First-principles data

When BaCuAgGe2 in I-4m2, tetragonal is calculated with DFT (r2SCAN), the interband part of Im ε(ω) at a photon energy of 0.5 eV is 16, the interband part of Im ε(ω) at a photon energy of 0.75 eV is 11, the interband part of Im ε(ω) at a photon energy of 1 eV is 11, the interband part of Im ε(ω) at a photon energy of 1.25 eV is 8.6, the interband part of Im ε(ω) at a photon energy of 1.5 eV is 7.3 and the interband part of Im ε(ω) at a photon energy of 2 eV is 14. When CaIn3 in I4/mmm, tetragonal is calculated with DFT (r2SCAN), the interband part of Im ε(ω) at a photon energy of 3 eV is 7.6 and the interband part of Im ε(ω) at a photon energy of 5 eV is 3.0. When Ag2Au6Si in P-62m, hexagonal is calculated with DFT (r2SCAN), the interband part of Im ε(ω) at a photon energy of 3 eV is 7.7 and the interband part of Im ε(ω) at a photon energy of 5 eV is 5.2. When Ni3As in Cmcm, orthorhombic is calculated with DFT (r2SCAN), the interband part of Im ε(ω) at a photon energy of 0.5 eV is 114, the interband part of Im ε(ω) at a photon energy of 0.75 eV is 65, the interband part of Im ε(ω) at a photon energy of 1 eV is 38, the interband part of Im ε(ω) at a photon energy of 1.25 eV is 33, the interband part of Im ε(ω) at a photon energy of 1.5 eV is 25 and the interband part of Im ε(ω) at a photon energy of 2 eV is 19. When Mg2CuIn in I4/mmm is calculated with DFT (r2SCAN), the interband part of Im ε(ω) at a photon energy of 3 eV is 7.2 and the interband part of Im ε(ω) at a photon energy of 5 eV is 2.4. We ran r2SCAN+rVV10 on CaLa3S4 in Pm-3m and found that its interband part of Im ε(ω) at a photon energy of 0.5 eV is 6.6, its interband part of Im ε(ω) at a photon energy of 0.75 eV is 6.2, its interband part of Im ε(ω) at a photon energy of 1 eV is 1.5, its interband part of Im ε(ω) at a photon energy of 1.25 eV is 0.99, its interband part of Im ε(ω) at a photon energy of 1.5 eV is 0.97 and its interband part of Im ε(ω) at a photon energy of 2 eV is 1.3. When Ta4Ga2N in Pbam, orthorhombic is calculated with DFT (r2SCAN), the interband part of Im ε(ω) at a photon energy of 3 eV is 18 and the interband part of Im ε(ω) at a photon energy of 5 eV is 10. When Cu2IrIn in P4/mmm, tetragonal is calculated with DFT (r2SCAN), the interband part of Im ε(ω) at a photon energy of 0.5 eV is 43, the interband part of Im ε(ω) at a photon energy of 0.75 eV is 28, the interband part of Im ε(ω) at a photon energy of 1 eV is 30, the interband part of Im ε(ω) at a photon energy of 1.25 eV is 25, the interband part of Im ε(ω) at a photon energy of 1.5 eV is 24 and the interband part of Im ε(ω) at a photon energy of 2 eV is 16.